DFT results

r²SCAN run on InGa5N6 [No. 8], [001] axis strained by +3%, remaining dimensions unchanged finished: hole mass (harmonic mean over directions) = 0.417 m_e, energy relative to the unstrained cell = 11.49 meV/atom, uniaxial stress, positive in tension = 10.21 GPa
WC run on ordered NiGe0.5Si0.5 [No. 25], +1% uniaxial strain parallel to [100] finished: computed band gap = 0.00 eV
RPBE run on GeSi3 [Cm], -1% uniaxial strain along [001] finished: mean electron effective mass = 0.27 electron masses
PET-OMat-S (machine-learned potential) run on Li2BiVS6 [No. 148] finished: formation energy = -0.45 eV per atom
GFN1-xTB (tight binding) run on 2H-WSe2 finished: lowest optical phonon at the zone centre (negative if imaginary) = 23.70 cm⁻¹
SevenNet-l3i5 (machine-learned potential) run on WTi3O8 [No. 21], -1.5% isotropic strain within the (010) plane finished: energy relative to the unstrained cell = 3.768 meV/atom, mean in-plane stress, positive in tension = -3.187 GPa
BLYP run on ScZr2C3 [No. 139], +1.5% isotropic strain within the (110) plane finished: density of states within about 0.2 eV of the Fermi level = 0.370 states/eV per atom, energy relative to the unstrained cell = 7.091 meV/atom, mean in-plane stress, positive in tension = 5.440 GPa
GGA-PBE run on Si2CGe [No. 8], +1% uniaxial strain parallel to [100] finished: density of states within about 0.4 eV of the Fermi level = 0.183 states/eV per atom, energy relative to the unstrained cell = 0.800 meV/atom, uniaxial stress, positive in tension = 1.693 GPa
GGA-PBEsol run on InGa3As2Sb2 [No. 6], -3% isotropic strain within the (001) plane finished: longest distance from Sb to its first shell of neighbours = 2.772 Å, strain normal to the (001) plane = 2.054 %
revPBE+D3(BJ) run on BAlSb2 [P-4m2] finished: volume = 22.8 Å³ per atom
GGA-PBEsol run on GdB6 [Pm-3m], at 2.5 GPa (remark: doubtful) finished: density of states within about 0.2 eV of the Fermi level = 0.244 states/eV per atom, spin polarisation near the Fermi level = -63.87 %
GGA-PBE run on FeNiH4 [Cmmm] finished: computed band gap = 0.00 eV